* Na<sub>2</sub>HfS<sub>3</sub> (C2/m): r²SCAN+rVV10 enthalpy of formation -1.73 eV/atom
* Li8Hg3S6 (C2): r²SCAN+rVV10 net magnetization 0.00 μ_B/atom
* Rh2Si (Pnma): GGA-PBE enthalpy of formation -0.72 eV/atom
* MoO<sub>3</sub> (Cmcm): r²SCAN+U enthalpy of formation -1.87 eV/atom; vs experimental value: MoO3 (MoO3 type, Pnma): formation enthalpy = -745.6 kJ/mol, or -1.932 eV/atom (298 K)